* cubic O3RbTa (space group No. 221), on the lattice of KTaO3: r²SCAN50 calculated smallest direct gap 7.119 eV
* trigonal GeSi (space group No. 156), at 6 GPa: HSE06 hybrid DFT calculated band gap 0.9 eV; vs experimental value: Si0.5Ge0.5 (alloy, amorphous): optical gap 1.43 eV (film, hydrogenated a-Si,Ge:H, about 50 at.% Ge, magnetron sputtered, Tauc plot)
* BaSrSb2O4Cl2 (space group Amm2): HSE06 hybrid DFT calculated band gap 4.0 eV
* layered hexagonal MgMoN2, +4.5% biaxial strain in the (10-10) plane: DFT (PBEsol) (remark: without LO-TO splitting) highest zone-center phonon frequency 721 cm-1
* monoclinic HS2Sb (space group No. 12), +2.4% biaxial strain in the (010) plane: PBEsol+D3(BJ) calculated band gap 0.9 eV
* anti-CdI2-type OTi2 (space group No. 164): PET-OMAD-S (machine-learned potential) (remark: without LO-TO splitting) highest zone-center phonon frequency 514 cm-1
* orthorhombic Ir2Mn (space group No. 65): DFT-LDA (remark: doubtful) volume 13 Å³/atom
* W2NbC2Si (space group Cm): BEEF-vdW (remark: doubtful: it includes the strain energy of another functional's geometry) formation energy 0.2 eV/atom
* SrCaCl4 (space group P4/mmm), 1 + 1 superlattice: DFT (PBEsol) bulk modulus 41 GPa
* Cs3RbNi2O4 (space group Amm2): PET-OMat-S (machine-learned potential) bulk modulus 24 GPa
* cubic BC4LiP4 (space group No. 215): DFT (PBEsol) volume 28 Å³/atom
* Sc2TiO (space group Cmmm): HSE06 hybrid DFT volume 16 Å³/atom
* tetragonal FH2K2Rb (space group No. 139): DFT-LDA calculated band gap 3.4 eV
* rhombohedral BiFeLa3 (space group No. 160), -2% biaxial strain in the (0001) plane: r2SCAN meta-GGA lattice constant a 7.279 Å, lattice constant c 9.331 Å, density 7.930 g/cm³, mean distance to the nearest neighbour 2.678 Å, shortest distance from Bi to its first shell of neighbours 3.640 Å, longest distance from Bi to its first shell of neighbours 3.793 Å
* B1 MgSe, -1.5% uniaxial strain along [111]: PBE0-1/3 calculated smallest direct gap 4.741 eV; vs experimental value: unstrained MgSe (zinc blende, F-43m): band gap 4.05 eV (300 K)
* orthorhombic MgPdSn2Sr (space group No. 22): DFT (PBEsol) volume 24 Å³/atom
* hexagonal Al2CuIr (space group No. 187): HSE06 hybrid DFT calculated band gap 0.0 eV
* tetragonal CdMg2Te5Zn2 (space group No. 119): HSEsol lowest optical phonon at the zone centre (negative if imaginary) 34.91 cm⁻¹
* CuHgInTe2S (space group P1): MACE-MPA-0 (machine-learned potential) transverse speed of sound in a polycrystal 1.566 km/s, elastic Debye temperature 168.3 K
* hexagonal As2BaMg (space group No. 187): PET-OMAD-S (machine-learned potential) (remark: without LO-TO splitting) highest zone-center phonon frequency 230 cm-1
* Ag2HfBr5Cl (space group Cm): r²SCAN+D3(BJ) volume 28 Å³/atom
* half-Heusler CoSbTi, +0.75% biaxial strain in the (001) plane: PET-MAD-S 1.6 (machine-learned potential) energy relative to the unstrained cell 1.704 meV/atom, mean in-plane stress, positive in tension 2.221 GPa
* In2AlPTe3 (space group Cm): HSE06 hybrid DFT calculated band gap 0.7 eV
* orthorhombic Cu3Pt2Y (space group No. 44): DFT (PBEsol) phonon-limited resistivity at 300 K 16 μΩ cm
* tetragonal AgO8ScW2 (space group No. 119), at 7.5 GPa: DFT (PBEsol) lowest optical phonon at the zone centre (negative if imaginary) -62.98 cm⁻¹
* monoclinic Pb3SeTe2 (space group No. 15): DFT (PBEsol) volume 32 Å³/atom
* tetragonal CuIrZn4 (space group No. 139): HSE06 hybrid DFT formation energy -0.3 eV/atom
* LiLa2AuO2Se2 (space group P-4m2): r²SCAN+D3(BJ)-ATM (remark: without LO-TO splitting) highest zone-center phonon frequency 443 cm-1
* rhombohedral HgI4Sr2 (space group No. 166): r²SCAN+rVV10 calculated smallest direct gap 3.704 eV
* cubic Eu3LaPo4 (space group No. 221): DFT (PBEsol) density 8.468 g/cm³, mean distance to the nearest neighbour 3.273 Å, lattice constant a 6.547 Å, mean distance from Eu to its 6 nearest neighbours 3.273 Å, mean distance from La to its 6 nearest neighbours 3.273 Å
* rhombohedral Ba2InNi2 (space group No. 166): MGGAC density of states within about 0.2 eV of the Fermi level 0.923 states/eV per atom
* cubic BaSnO3 (space group Pm-3m): SevenNet-l3i5 (machine-learned potential) highest zone-centre vibration of the computed cell 687.8 cm⁻¹